[PBE] Li2MnCo3O8 in R3m (remark: doubtful): net moment = 0.14 μB/atom
[PBEsol] NiSi in Pmmn, +1.5% (001) biaxial strain: density of states within about 0.2 eV of the Fermi level = 0.297 states/eV per atom, mean Fermi velocity = 5.661 10⁵ m/s